DFT results

| Crystal | Symmetry | Method | Phonon energy at which the cumulative resistivity at 77 K reaches 50% of its total [meV] |
|---|---|---|---|
| HoCoC2 | Amm2 | DFT-r2SCAN | 16 |
| delta-Ni2Al3 | P-3m1, trigonal | DFT-r2SCAN | 24 |
| hexagonal yttrium platinum phosphide (YPtP) | P-6m2, hexagonal | DFT-r2SCAN | 13 |
| trigonal zirconium nitride (Zr6N) | P-31m, trigonal | DFT-r2SCAN | 15 |
| NiAs-type CuSn | P63/mmc | DFT-r2SCAN | 10 |
| orthorhombic yttrium boride (YB) | Cmcm, orthorhombic | DFT-r2SCAN | 16 |
| rhombohedral Sc4ZnAl3 intermetallic | R-3m, rhombohedral | DFT-r2SCAN | 15 |
| hexagonal BaPd3Ag2 intermetallic | P6/mmm, hexagonal | DFT-r2SCAN | 7.6 |
| rhombohedral zirconium oxide (Zr3O) | R-3c, rhombohedral | DFT-r2SCAN | 16 |
| cubic rhodium tin antimonide (Rh6SnSb) | Fm-3m, cubic | DFT-r2SCAN | 15 |
| tetragonal TbCu4Al8 intermetallic | I4/mmm, tetragonal | DFT-r2SCAN | 14 |
| tetragonal lanthanum bismuth telluride (La5BiTe4) | I4/mmm, tetragonal | DFT-r2SCAN | 9.0 |
| HfTaN | P4/nmm | PBEsol with spin–orbit coupling | 14 |
| SrAg4In8 | I4/mmm | DFT-r2SCAN | 6.4 |
| tetragonal NdMg12 intermetallic | I4/mmm, tetragonal | DFT-r2SCAN | 13 |
| tetragonal Ho2Pd2Pb intermetallic | P4/mbm, tetragonal | DFT-r2SCAN | 8.3 |